First-principles data

MgCdGe2P4 [I-4]
functional: DFT (PBEsol)
hole effective mass (harmonic mean over directions): 0.247 m₀
Voigt–Reuss–Hill shear modulus: 33.44 GPa
E_VRH: 86.72 GPa
single-crystal elastic constant C11: 106.4 GPa
single-crystal elastic constant C12: 54.68 GPa

Be2Cd3STe4 [Imm2]
functional: HSE12s
hole effective mass (harmonic mean over directions): 0.449 m₀
Voigt–Reuss–Hill shear modulus: 23.72 GPa
E_VRH: 61.42 GPa
maximum phonon frequency at Γ (simulation cell): 528.9 cm-1
energy relative to the composition-weighted average of Be5STe4 and Cd5STe4 in their Imm2 forms: 27.61 meV per atom
Poisson's ratio (Voigt–Reuss–Hill average): 0.295